LDA (VWN) predicts that NaAgLi2S2 (#115) (remark: doubtful: it includes the strain energy of another functional's geometry) has an energy of mixing ΔE_mix (reference states: NaLiS and AgLiS, both in space group F-43m) of 5.493 meV atom⁻¹.